{"compound": "reaction Ru(acac)2(CO)2(g) + 2 Al(CH3)3(g) → Ru(s) + 2 Al(acac)(CH3)2(g) + 3/4 Hacac(g) + 1/4 CO2(g)", "system": "Hacac: acetylacetone (enol), acac: acetylacetonate", "method": "CCSD(T) with measured sublimation enthalpies", "heat of reaction at 298 K (ΔH) [eV]": -4.47}
{"compound": "the reaction Ir(CH2CHCH2)3(g) + 9 O2(g) → Ir(s) + 9 CO2(g) + 15/2 H2(g)", "method": "ωB97M-V with measured sublimation enthalpies", "remark": "this method missed its lab check", "heat of reaction at 298 K (ΔH) [eV]": -38.21}